Calculations on Bi2Al4O9 in Pbam with r2SCAN yield a Bi 6s orbital occupancy per atom of 1.7, a normalized first moment of the occupied Bi 6s projected density of states about the VBM of -7.96 eV, a Bi 6p orbital occupancy per atom of 1.4, a normalized first moment of the occupied Bi 6p projected density of states about the VBM of -3.43 eV, an Al 3p orbital occupancy per atom of 0.7 and a normalized first moment of the occupied Al 3p projected density of states about the VBM of -3.72 eV.

With r2SCAN+U, we obtain for MnNb(PO4)2 in P21/m a Mn 3d orbital occupancy per atom of 5.1, a normalized first moment of the occupied Mn 3d projected density of states about the VBM of -3.84 eV, a Nb 4d orbital occupancy per atom of 2.8, a normalized first moment of the occupied Nb 4d projected density of states about the VBM of -5.12 eV, a P 3p orbital occupancy per atom of 1.0 and a normalized first moment of the occupied P 3p projected density of states about the VBM of -8.08 eV.

With r2SCAN, we obtain for Sc3Fe7Ga2 in R-3m a Ga 4p orbital occupancy per atom of 2.6 and an occupied Ga 4p band center relative to the Fermi level of -3.31 eV.

With r2SCAN+U, we obtain for RbCr2SnO8 in C2/m a Rb 4p orbital occupancy per atom of 6.0, an occupied Rb 4p band center relative to the Fermi level of -10.37 eV, a Cr 3d orbital occupancy per atom of 3.9, an occupied Cr 3d band center relative to the Fermi level of -5.66 eV, a Sn 5s orbital occupancy per atom of 0.6 and an occupied Sn 5s band center relative to the Fermi level of -8.86 eV.

With r2SCAN, we obtain for Zr3Ir2CuGa2Al in Amm2 a Zr 4d orbital occupancy per atom of 3.0, an occupied Zr 4d band center relative to the Fermi level of -2.89 eV, an Ir 5d orbital occupancy per atom of 8.0, an occupied Ir 5d band center relative to the Fermi level of -3.28 eV, a Cu 3d orbital occupancy per atom of 9.6 and an occupied Cu 3d band center relative to the Fermi level of -4.02 eV.

With r2SCAN, we obtain for LaRuPd2Ga4 in R-3m a Pd 4d orbital occupancy per atom of 9.2, an occupied Pd 4d band center relative to the Fermi level of -3.74 eV, a Ga 4s orbital occupancy per atom of 1.1, an occupied Ga 4s band center relative to the Fermi level of -6.93 eV, a Ga 4p orbital occupancy per atom of 2.0 and an occupied Ga 4p band center relative to the Fermi level of -3.48 eV.

With r2SCAN, we obtain for La2Pt3CuSb4 in P-4m2 a La 5d orbital occupancy per atom of 2.2, an occupied La 5d band center relative to the Fermi level of -2.77 eV, a La 4f orbital occupancy per atom of 0.2, an occupied La 4f band center relative to the Fermi level of -1.77 eV, a Pt 5d orbital occupancy per atom of 9.1 and an occupied Pt 5d band center relative to the Fermi level of -3.97 eV.

With r2SCAN, we obtain for NbNiGe in Pnma a Nb 4d orbital occupancy per atom of 4.3, an occupied Nb 4d band center relative to the Fermi level of -2.59 eV, a Ni 3d orbital occupancy per atom of 8.9, an occupied Ni 3d band center relative to the Fermi level of -2.32 eV, a Ge 4s orbital occupancy per atom of 1.3 and an occupied Ge 4s band center relative to the Fermi level of -9.90 eV.

Calculations on Y3Ag2Al9 in Immm with r2SCAN yield an Y 4d orbital occupancy per atom of 2.3, an occupied Y 4d band center relative to the Fermi level of -2.26 eV, an Ag 4d orbital occupancy per atom of 9.7, an occupied Ag 4d band center relative to the Fermi level of -6.18 eV, an Al 3p orbital occupancy per atom of 2.3 and an occupied Al 3p band center relative to the Fermi level of -3.41 eV.

With r2SCAN, we obtain for SrPt3Ge2 in P63/mmc a Pt 5d orbital occupancy per atom of 9.0, an occupied Pt 5d band center relative to the Fermi level of -3.66 eV, a Ge 4s orbital occupancy per atom of 1.5, an occupied Ge 4s band center relative to the Fermi level of -9.28 eV, a Ge 4p orbital occupancy per atom of 3.0 and an occupied Ge 4p band center relative to the Fermi level of -3.92 eV.

Calculations on Ba2ZnSi2 in C2/m with r2SCAN yield a Ba 5p orbital occupancy per atom of 6.0, an occupied Ba 5p band center relative to the Fermi level of -13.89 eV, a Zn 3d orbital occupancy per atom of 10, an occupied Zn 3d band center relative to the Fermi level of -7.59 eV, a Si 3p orbital occupancy per atom of 3.8 and an occupied Si 3p band center relative to the Fermi level of -2.16 eV.

With r2SCAN, we obtain for HfTi2Ni2Pd2As4 in Pm a Hf 5d orbital occupancy per atom of 3.1, an occupied Hf 5d band center relative to the Fermi level of -3.41 eV, a Ti 3d orbital occupancy per atom of 2.9, an occupied Ti 3d band center relative to the Fermi level of -2.31 eV, a Ni 3d orbital occupancy per atom of 8.9 and an occupied Ni 3d band center relative to the Fermi level of -2.44 eV.